DFT results

YScN2 (P3m1), +2% equibiaxial strain in (0001), other strain components zero
functional: DFT (PBEsol)
mean distance to the nearest neighbour: 2.352 Å
shortest distance from Sc to its first shell of neighbours: 2.320 Å
longest distance from Sc to its first shell of neighbours: 2.327 Å